Computed values

Within ωB97M-V//ωB97X-D3(BJ), BN⁻ → B⁻ + N (gas phase) (parent molecule: boron mononitride) (remark: not checked against measurements) is found to have a dissociation energy at 0 K of 7.17 eV.
The point defect Mn(i) in WC (P-6m2, No. 187) was studied in RPBE on r2SCAN geometries (remark: not checked against measurements), where its solution energy (against bulk Mn) equals 6.46 eV.
A Ga atom (neighbours O at 1.78, 1.90, 1.93 and 1.97 Å; nearest metal Ga at 2.84 Å; 2.37 Å from the defect) at an O vacancy (charge +2; the missing O was bonded to 1 Ga and 2 Zn; nearest metals Zn at 1.9 Å, Ga at 2.4 Å, Zn at 2.5 Å, Ga at 2.8 Å and Zn at 3.6 Å) in amorphous In-Ga-Zn oxide (In:Ga:Zn = 1:3:6) was studied in HSE06 ΔSCF on r2SCAN geometries (remark: not checked against measurements; a learned potential made the glass; without the cell's charged background, about 0.2 eV higher per unit of positive charge), where its core-level Ga 2p binding-energy shift (relative to its element's mean in the defect-free film) equals 0.66 eV.
the aqueous cleavage of the Si-Ge bond of SiH3-GeH3 (a cluster model of SiGe) by OH⁻ (3 further explicit waters, etchant at 1 mol/L, associative path) was studied in ωB97M-V/C-PCM//B3LYP-D4 (remark: this method missed its lab check; ωB97M-V's barriers for Ge and SiGe are far above those from measured etch rates), where its Gibbs energy barrier at 25 °C (largest rise from the reactants or any minimum reached first) equals 45.9 kJ/mol and its log10 of the Eyring rate per bond in s⁻¹ (25 °C, 1 mol/L of etchant) equals 4.8.
Within r2SCAN-D4/SMD//B3LYP-D4, the aqueous HO2⁻ etch step that breaks the Zr-O bond of the ZrO2 model cluster Zr(OH)3-OZr(OH)3 but not the etchant's O-O bond (3 additional explicit water molecules, 1 M etchant, pathway in which the metal first binds the incoming group) (remark: this method missed its lab check; the metal has fewer neighbors than in many solids, so may react far more easily than its film; the metal may hold too few waters; ωB97M-V's barriers on metals are below measured ones; forms with a further bridge, which can be much lower, were left out) is found to have a Gibbs energy barrier at 25 °C (largest rise from the reactants or any minimum reached first) of 45.9 kJ/mol and a log10 of the Eyring rate per bond in s⁻¹ (25 °C, 1 mol/L of etchant) of 4.8.
Within r2SCAN ΔSCF on r2SCAN+rVV10 geometries, a surface O atom (bonded to Si, and to Si of the adsorbate; 0.4 Å below the adsorbate-free surface's top heavy atom) beside the adsorbed product of the step O-SiCl3* + H2O → O-SiCl2(OH)* + HCl (earlier: SiCl4 binds at O-H and loses Cl as HCl) on α-cristobalite SiO2(101) with 4.9 single silanols per nm² (coverage 0.61 per nm²) (remark: its lab check passed, but had no case like this; the product may have lower forms) is found to have a core-level O 1s binding energy (from the vacuum level of the adsorbate-free surface, calibrated to one measured line) of 538.18 eV, a core-level O 1s binding-energy shift (relative to the substrate's own line) of 0.20 eV, an initial-state part of the O 1s shift (relative to the substrate's own line) of 0.22 eV and a final-state (screening) part of the O 1s shift (relative to the substrate's own line) of -0.02 eV.
a slab model of the orthorhombic Pca21 ZrO2 (011) surface (free-standing, 8 cation layers) (polar c axis, OH⁻ groups added to the positive face and H⁺ ions to the negative face, 1 of each per 38 Å² surface cell) was studied in r2SCAN on r2SCAN+rVV10 geometries (remark: not checked against measurements; sensitive to the arrangement of H), where its vacuum level at the polarization's positive face minus that at its negative face equals 1.15 eV.
Within HSE06-D3(BJ)//r2SCAN+rVV10, the reaction Ga (second layer) + Ge (top layer) → Ga (top layer) + Ge (second layer) (direct exchange between the top two layers; the two bonded atoms swap places directly, with no adatom or vacancy to help) on clean Ge(001)-(2×1) (2.56 nm² slab cell) (remark: not checked against measurements; its electronic state is in doubt) is found to have an activation barrier of 1.21 eV, a reverse barrier of 1.45 eV and an overall barrier (largest rise from any state to a later one) of 1.26 eV.
Within harmonic transition-state theory on r2SCAN+rVV10//rev-vdW-DF2, the elementary step SiH3OCH3* + * → CH3O* + SiH3* on Si-terminated NbSi2(10-12) (remark: the same calculation in rev-vdW-DF2 missed its lab check on barriers; the barrier may be too low, as DFT didn't follow the whole path) is found to have a log10 of the forward rate constant in s⁻¹ (200 °C) of 10.8, a log10 of the forward rate constant in s⁻¹ (300 °C) of 11.2, a log10 of the forward rate constant in s⁻¹ (400 °C) of 11.6, a log10 of the backward rate constant in s⁻¹ (300 °C, per site at unit coverages) of 5.8 and a log10 of the reaction probability per collision from the gas (300 °C) of 0.0.
The reaction O-H* + Mo(C6H6)2 → O-Mo(C6H6)(C6H6·H)* on Cu2O(100) surface bearing 5.6 bridging OH groups per nm², representing the native oxide of copper (lateral cell area: 1.43 nm²) was studied in optB88-vdW//r2SCAN+rVV10 (remark: not checked against measurements; a structure isn't fully relaxed), where its reaction energy (from the separated reactants to the adsorbed products) equals -0.18 eV.
Within DFT-r2SCAN, NiAl (Pm-3m) (in shear on (112) along [-1-11], other stresses relaxed) is found to have a true shear stress (at 1.4% shear strain) of 0.73 GPa, a true shear stress (at 3.5% shear strain) of 1.64 GPa, a true shear stress (at 7% shear strain) of 2.96 GPa, a true shear stress (at 10.5% shear strain) of 4.10 GPa, a true shear stress (at 14% shear strain) of 4.90 GPa and a true shear stress (at 17.5% shear strain) of 5.58 GPa.
An O atom (bonded to 3 Ga; 2.87 Å from the defect) at an O vacancy holding two H (charge 0; as two H on metals; the missing O was bonded to 2 In and 1 Ga; nearest metals Ga at 1.8 Å, In at 2.1 Å, In at 2.4 Å, Ga at 3.4 Å and Zn at 3.5 Å) in amorphous 3:1:2 indium-gallium-zinc oxide was studied in DFT-r2SCAN (remark: such values missed their lab check; a learned potential made the glass), where its quadrupole coupling C_Q of ¹⁷O equals 6.11 MHz and its field-gradient asymmetry η equals 0.32.
Within PBEsol ΔSCF on r2SCAN+rVV10 geometries, a surface Rh atom (bonded to H and 9 Rh; 0.1 Å above the adsorbate-free surface's top heavy atom) beside intact adsorbed SiMe3(NHSiMe3) on adsorbate-free Rh(111) (coverage 1.01 × 10¹⁴ cm⁻²) (remark: its lab check passed, but had no case like this; at best metastable, as a reacted form is lower) is found to have a core-level Rh 3d5/2 binding energy (from the Fermi level, calibrated to one measured line) of 306.88 eV and a core-level Rh 3d5/2 binding-energy shift (relative to the substrate's own line) of -0.34 eV.
Within DFT-r2SCAN, the O(C)–O(i) complex in 4H-SiC (4H polytype, charge 0, C1 but nearly Cs symmetry, local vibrational mode: the 3rd highest of 3, mostly of atoms other than the defect's O and O, in a phonon gap) is found to have a share of the mode's kinetic energy (on a Si 1.61 Å from the defect's O, the higher in share of 2 such) of 0.14, a share of the mode's kinetic energy (on a Si 1.62 Å from the defect's O, the higher in share of 2 such) of 0.13, a share of the mode's kinetic energy (on a Si 1.61 Å from the defect's O, the lower in share of 2 such) of 0.10 and a share of the mode's kinetic energy (on a Si 1.62 Å from the defect's O, the lower in share of 2 such) of 0.09.
Within r2SCAN on PBEsol geometries, randomly placed Si vacancies in TiSi (Pnma, No. 62) (concentration 24% on the silicon sublattice, 12.0 per 100 sites overall) (remark: the lattice partly rebuilt itself on relaxing; a cell changed shape, which a film might not allow; not fully relaxed) is found to have a rough share of the projected density of states at the Fermi level (on Ti) of 97 % and a rough share of the projected density of states at the Fermi level (on Si) of 3 %.
perovskite SrTiO3 ((110) film clamped to the lattice of SrNbO3, space group Cc) was studied in DD-PBE0 on r2SCAN+rVV10 geometries (remark: not checked against measurements), where its calculated band gap equals 3.8 eV.
Within CCSD(T)//ωB97X-D3(BJ), the F-loss channel forming VO2⁻ in DEA to gaseous VO2F (remark: not checked against measurements; some of this molecule's thresholds have a large triples correction) is found to have a thermochemical threshold energy at 0 K of 4.02 eV.
The point defect Mg(Al) in α-Al2O3 (R-3c, No. 167) (charge +1, spin 1, about C1 symmetry, nucleus: O with 4 Al at 1.87 to 2.02 Å, 2.48 Å from the atom with the most spin) was studied in DFT-HSE06, where its net p spin on the atom (in its PAW sphere) equals 0.128 electrons.
Within HSE06 on r2SCAN geometries, Te on C's site at the coherent twin boundary on (111) in C (Fd-3m, No. 227) (charge state 0) (remark: not checked against measurements; a lower structure may be missing) is found to have a segregation energy (on the site nearest the fault plane, negative if bound) of -0.483 eV and a segregation energy (on the lowest site near the fault, negative if bound) of -0.624 eV.
Within scalar-relativistic PBE0, a pair of neutral Mo and Rh atoms in vacuum (lowest state identified, atoms colliding head-on, vs. initial relative kinetic energy) (remark: not checked against measurements) is found to have a distance of closest approach (at 1000 eV) of 0.683 Å and a distance of closest approach (at 3000 eV) of 0.4842 Å.
the gas-phase dissociative ionization e⁻ + Cu(acac)(PH3) → Cu(PH3) + acac⁺ (rearranged) + 2 e⁻ (acac: acetylacetonato) was studied in ωB97M-V//ωB97X-D3(BJ) (remark: not checked against measurements), where its thermochemical threshold energy at 0 K equals 12.57 eV.
Within DFT-r2SCAN, an In atom (bonded to 5 O; to 6 O without the defect; 2.75 Å from the defect) at interstitial H (charge -1; as H on metal; nearest metals Zn at 1.6 Å, Zn at 1.9 Å, In at 2.7 Å, Zn at 2.9 Å and Zn at 2.9 Å) in amorphous In-Zn oxide (In:Zn = 1:3) (remark: such values missed their lab check, which had only other elements; a learned potential made the glass; usually not the lowest form at this charge; includes a lasting rearrangement of the glass; the sign means little, as η is near 1) is found to have a quadrupole coupling C_Q of ¹¹⁵In of 310 MHz and a field-gradient asymmetry η of 0.93.
the gas-phase abstraction reaction of SiH2I2 with CH3 to give SiHI2 and CH4 was studied in ωB97M-V//ωB97X-D3(BJ), where its Eckart tunneling factor at the highest transition state (100 °C) equals 1.5, its Eckart tunneling factor at the highest transition state (200 °C) equals 1.3, its Eckart tunneling factor at the highest transition state (300 °C) equals 1.2 and its Eckart tunneling factor at the highest transition state (400 °C) equals 1.1.
A surface O atom (bonded to 4 Ga; 1.7 Å below the surface's top heavy atom; one of 4 alike) of bare β-Ga2O3(010) was studied in r2SCAN ΔSCF on r2SCAN+rVV10 geometries (remark: its lab check passed, but had no case like this; the surface is metastable, as it has a lower form), where its core-level O 1s binding energy (from the vacuum level, calibrated to one measured line) equals 536.50 eV, its core-level O 1s binding-energy shift (relative to the substrate's own line) equals 0.16 eV, its initial-state part of the O 1s shift (relative to the substrate's own line) equals 0.27 eV and its final-state (screening) part of the O 1s shift (relative to the substrate's own line) equals -0.11 eV.
Within r2SCAN+rVV10, the reaction Ge2H6(g) → GeH3* + GeH3* (dissociative adsorption; GeH3 goes to the Si atom and GeH3 to the Sb atom) at the two atoms of one dimer (bare Si and bare Sb) on otherwise H-covered Si(001)-2×1 (2.36 nm² cell) (remark: other bonds change too; the surface rearranged as it relaxed) is found to have a Ge-Si distance at the transition state (a bond that the reaction forms) of 2.56 Å, a Ge-Sb distance at the transition state (a bond that the reaction forms) of 3.92 Å, a Ge-Ge distance at the transition state (a bond that the reaction breaks) of 2.55 Å and a lower bound on the transition state's imaginary frequency of 65 cm-1.
Within DFT-r2SCAN, wurtzite GaN co-doped with Sr (4.17% of cation sites) and Zr (4.17% of cation sites) (fully relaxed, single Ga44Sr2Zr2N48 SQS) (remark: not checked against measurements) is found to have an electromechanical coupling kt² of 2.3 %.
Within HSE06 on r2SCAN geometries, an H atom (neighbours Zn at 1.60 Å (which has 3 O), Zn at 1.76 Å (3 O); nearest O at 2.64 and 2.67 Å) at an O vacancy holding one H (charge -1; as H on metal; the missing O was bonded to 1 In, 1 Ga and 2 Zn; nearest metals Zn at 1.8 Å, In at 2.0 Å, Ga at 2.2 Å, Zn at 2.3 Å and In at 3.4 Å) in amorphous InGaZnO4 quenched at 270 K/ps (remark: such values missed their lab check, which had only other elements; a learned potential made the glass; it may ionize in a larger cell; metals trap two of the electrons, and in HSE06 such forms are almost never as stable as charge +1; includes a lasting rearrangement of the glass) is found to have a quadrupole coupling C_Q of ²H of 0.049 MHz and a field-gradient asymmetry η of 0.83.
Within r2SCAN-D4//ωB97X-D3(BJ), the gas-phase dissociation PEt2 → PEt + C2H5 (remark: not checked against measurements) is found to have a bond dissociation energy at 0 K of 2.59 eV.
Within B2GP-PLYP-D3(BJ)//ωB97X-D3(BJ), the gas-phase dissociative ionization e⁻ + AlMe3(OMe2) → AlMe2(OMe2)⁺ + CH3 + 2 e⁻ (remark: not checked against measurements) is found to have a thermochemical threshold energy at 0 K of 8.22 eV.
gaseous GaMe2(OH2)⁻ (singlet, in loosely held pieces, anion of: aquadimethylgallium) was studied in ωB97X-D3(BJ), where its shortest Ga-C distance equals 2.079 Å and its Ga-O distance equals 3.576 Å.
The reaction Hf(NMe2)4 → C8H23HfN4* + H* (by C-H scission; Hf(NMe2)4 = tetrakis(dimethylamido)hafnium) at a full inhibitor layer of acetylacetone (enol) (bound by Hacac → C5H7O2* + H*; 2.6 per nm²) on bare C54 TiSi2(001) surface (cell footprint 1.57 nm², gas pressure set to 10 Pa) was studied in transition-state theory on r2SCAN+rVV10 (remark: not checked against measurements; other bonds change too; the slab has a lower form; with estimated vibrations), where its log10 of the reverse rate constant in s⁻¹ (250 °C) equals -3.2.
Within optB88-vdW//rev-vdW-DF2, H2(ads) on H-precovered Mo(321) with an H areal density of 13.5 × 10^14 cm⁻² (simulation cell of 1.11 nm² in the surface plane) (remark: the same calculation in rev-vdW-DF2 missed its lab check on clean surfaces) is found to have an adsorption energy (negative if bound) of -0.12 eV.